cubic Si4Ge3C (P-43m, No. 215), neutral C_Ge, relative to the pure elements, supercell of 32 atoms; optB86b-vdW (remark: doubtful: it includes the strain energy of another functional's geometry); E_form: 0.92 eV
hexagonal Sn2CGe(10-10) surface (P63mc, No. 186), 10.1 Å thick film; PBEsol; γ_surf: 0.60 J/m2
orthorhombic NiMnP(010) surface (Pnma, No. 62), 6.9 Å thick film; LDA (remark: doubtful: it includes the strain energy of another functional's geometry); γ_surf: 2.40 J/m2
hexagonal MoTaSe4 (P-6m2, No. 187), neutral V_Se (next to 3 Mo), calculated in a cell of 24 atoms; PBE; DOS near EF (about ±0.4 eV): 0.491 states/eV per atom
cubic IrCu3 (Pm-3m, No. 221); LDA; E_form: 0.12 eV per atom
MgAl (R-3m); PET-MAD-S 1.6 (machine-learned potential); C44: 31.61 GPa; ν_VRH: 0.260; longitudinal wave velocity of the polycrystalline aggregate: 6.467 km s⁻¹; transverse elastic wave velocity in the polycrystal: 3.683 km s⁻¹; Debye temperature from elastic wave velocities: 458.3 K
trigonal Si2CGe (P3m1, No. 156), neutral C_Si (3-fold site), relative to the pure elements, supercell of 36 atoms; PET-OMAD-S (machine-learned potential); E_form: 4.64 eV
orthorhombic Pb4PtRh (Cmme, No. 67); PBE; mean atomic volume: 23.8 Å³/atom
monoclinic ordered In0.5Ga0.5Se (Cm, No. 8), atomically thin sheet, thickness of 3 layers; PET-OMat-S+D3(BJ) (machine-learned potential); cleavage energy: 0.32 J/m2
tetragonal Ni2FeGe (P4/mmm, No. 123), Bi_Ge, 25% Bi doping; PBEsol (remark: not the ground state); DOS near EF (about ±0.4 eV): 0.938 states/eV per atom; near-EF spin polarization: -46.44 %; total magnetic moment per cell: 9.216 μ_B; highest spin moment of any atom: 2.074 μ_B
A15 niobium stannide, Bi_Sn, 1/8 substitution; r2SCAN+rVV10; substitution energy E_sub: 0.71 eV
tetragonal Si (elemental silicon) (I41/amd, No. 141), neutral V_Si, -0.8% biaxial (001) strain, 32-atom supercell, elemental reference states; SevenNet-l3i5 (machine-learned potential); E_form: 2.09 eV; vs experiment: Si (Fd-3m): vacancy formation energy = 3.6 eV (EPR)
InCu3O2 (R-3m), (0001) surface, 6.5 Å film; PBEsol (remark: doubtful: it includes the strain energy of another functional's geometry); γ_surf: 0.17 J/m2
1T-Nb2CS2; PBE+D3(BJ); DOS near EF (about ±0.2 eV): 0.265 states/eV per atom
cubic rhenium(VI) oxide; r2SCAN (remark: doubtful: the k-mesh, or the interpolation on it, may be too coarse); DOS near EF (about ±0.4 eV): 0.245 states/eV per atom
thortveitite (Sc2Si2O7) (C2/m), (110) surface, 5.1 Å film; PBEsol; valence band maximum below the vacuum level: 6.99 eV
Sc2InGaO6 (R3); HSE06; computed width of the largest electronic gap close to EF: 4.883 eV; computed energy gap between occupied and unoccupied states: 4.883 eV
YSi2 (P6/mmm); WC (remark: doubtful: it includes the strain energy of another functional's geometry); E_form: -0.63 eV per atom
monoclinic Ni2Pd3VSi2Ge (Pm, No. 6); SCAN (remark: doubtful: it includes the strain energy of another functional's geometry); E_form: -0.48 eV per atom
Pd2GeSi (P21), (100) surface, 9.9 Å film; PBEsol; γ_surf: 0.82 J/m2
BiSbS3 (Pnma); HSE06@PBE; computed minimum direct band gap: 1.677 eV
orthorhombic NbVO4(100) surface (Imm2, No. 44), 4.0 Å thick film; r2SCAN+rVV10; valence band maximum below the vacuum level: 4.74 eV
CsCl-type nickel monoaluminide(110) surface, 8.2 Å thick film; optB86b-vdW; DOS near EF (about ±0.2 eV): 0.506 states/eV per atom
SbTe2I (Pmma), (001) surface, 11.3 Å film; PET-MAD-S 1.6 (machine-learned potential); γ_surf: 0.18 J/m2
monoclinic ordered BeBr0.5Cl1.5 (Cm, No. 8); HSE06@PBE; computed electronic band gap: 7.36 eV
1T-PtSe2 (P-3m1), sheet, 3 layers; vdW-DF-C09; electron affinity χ: 4.94 eV
Tl2O (thallous oxide), atomically thin sheet; HSE06@PBE; valence band maximum below the vacuum level: 5.32 eV
hexagonal WVSi (P-62m, No. 189); PBE; DOS near EF (about ±0.4 eV): 0.597 states/eV per atom
Ag3Pb3AuSb (Pmm2); PBEsol; DOS near EF (about ±0.4 eV): 0.357 states/eV per atom
tetragonal Cs2FI (P4/mbm, No. 127); PBEsol; computed minimum direct band gap: 3.159 eV
orthorhombic NbTaAsP (Imm2, No. 44); PET-OMat-S (machine-learned potential); E_form: -0.77 eV per atom
tetragonal tungsten silicide, neutral Si_W, calculated in a cell of 27 atoms; PBEsol; average displacement of first-nearest-neighbor atoms away from the defect site: 0.027 Å; maximum host-atom displacement: 0.043 Å